DFT results

AlCr4GeC2 (space group #187), (0001) facet by r²SCAN => surface energy γ 1.9 J/m2
tetragonal double perovskite GaSr2SbO6 by r²SCAN => V/N 12 Å3/atom
Mg5Te4Se (space group P3m1) by r2SCAN+rVV10 => V/N 32 Å3/atom
chalcopyrite ZnGeSb2 (space group #122), (102) facet by r²SCAN => surface energy γ 0.6 J/m2
alpha-ZnP2O6 (space group C2/c) by r2SCAN+rVV10 => shear modulus 49 GPa, elastic modulus (E) 124 GPa
Zr4AlN3 (space group #194) by the RPA on the bulk modulus (on r2SCAN's orbitals) => bulk modulus K calculated within the RPA 192 GPa
HfCuF6 (space group #12) by r2SCAN+U => ΔEf -3.2 eV atom⁻¹
Ni3Sr4C5 (space group #12) by r²SCAN => ΔEf -0.2 eV atom⁻¹